First-principles data

DFT-HSE06 gives the neutral Te vacancy (V_{Te}) (next to 3 Cd and 1 Hg) in Cd₅HgS₄Te₂ [P1] (24-atom supercell, elemental reference states) (remark: doubtful: it includes the strain energy of another functional's geometry) a defect formation energy of 1.5 eV. SevenNet-0 (machine-learned potential) gives a neutral Sc interstitial in ScNbPt2Sn2 [Pmn21] (24-atom cell, from the pure elements) a defect formation energy of -1.1 eV.